First-principles data

GGA-PBEsol predicts that FeNiRh4S8 (space group F-43m) has a formation enthalpy of -0.6 eV per atom.